Simulation summary

1. V4AgAuS8 (Cm): r²SCAN density of states within about 0.4 eV of the Fermi energy 0.576 states/eV per atom
2. BaOsFeO6 (P-31m): mBEEF density of states within about 0.4 eV of the Fermi energy 0.393 states/eV per atom, spin polarisation near the Fermi level -26.11 %, maximum atom-resolved spin moment 2.239 μB
3. VSeTe (P-3m1), constrained to the MoSeTe lattice: HSE06+D3(BJ) density of states within about 0.4 eV of the Fermi energy 0.147 states/eV per atom, spin polarisation near the Fermi level -26.08 %, maximum atom-resolved spin moment 1.380 μB
4. Sr2Ge3Se8 (C2/m), at p = 1 GPa: GGA-PBEsol density of states within about 0.4 eV of the Fermi energy 0.322 states/eV per atom
5. InCuO (P21/m), at p = 4.5 GPa: MS1 density of states within about 0.4 eV of the Fermi energy 0.164 states/eV per atom
6. Ba2Mg6Si2Ge (Cm): r²SCAN density of states within about 0.4 eV of the Fermi energy 0.359 states/eV per atom, total energy with respect to the Amm2-ordered phase 0.011 meV per atom
7. NbMoWReSe8 (Pmm2), +1.5% biaxial strain in the (010) plane, other dimensions held: rVV10 density of states within about 0.4 eV of the Fermi energy 0.469 states/eV per atom, E_strain 5.156 meV per atom, mean biaxial stress (tension positive) 2.566 GPa
8. IrRhCoCu (P3m1), parallel spin configuration: r²SCAN density of states within about 0.4 eV of the Fermi energy 0.755 states/eV per atom, spin polarisation near the Fermi level -11.27 %, maximum atom-resolved spin moment 2.109 μB
9. Cr3Hf2Ta3C8 (P2/m), uniaxial strain ∥ [001]: +3%: GGA-PBEsol (remark: doubtful) density of states within about 0.4 eV of the Fermi energy 0.508 states/eV per atom, spin polarisation near the Fermi level 32.68 %, E_strain 12.36 meV per atom
10. InAs (Cmcm): DFT-LDA density of states within about 0.4 eV of the Fermi energy 0.397 states/eV per atom
11. BaV3O8 (C2/m), +2% (001) biaxial strain, out-of-plane dimension fixed: GGA-PBEsol (remark: doubtful: the average over energy may be far from the value at the Fermi level itself, and can even change the other way) density of states within about 0.4 eV of the Fermi energy 0.306 states/eV per atom
12. Ti12FeCo3 (C2/m), -2% equibiaxial strain in (001): r²SCAN density of states within about 0.4 eV of the Fermi energy 1.089 states/eV per atom, E_strain 10.29 meV per atom, mean biaxial stress (tension positive) -5.046 GPa
13. La8As2Sb2SeS3 (C2/m): HSE density of states within about 0.4 eV of the Fermi energy 0.336 states/eV per atom
14. Ti2FePd9 (P4/mmm): GGA-PBEsol density of states within about 0.4 eV of the Fermi energy 0.623 states/eV per atom, spin polarisation near the Fermi level -26.71 %, maximum atom-resolved spin moment 3.424 μB
15. Y3ScPt4Ag4 (Cm), ε = +3.6% along [100], all other strain components zero: HSE density of states within about 0.4 eV of the Fermi energy 0.402 states/eV per atom, E_strain 11.53 meV per atom, axial stress under uniaxial loading (tensile positive) 5.007 GPa
16. Ru3Pd3Al5In (Cmm2): r²SCAN density of states within about 0.4 eV of the Fermi energy 0.224 states/eV per atom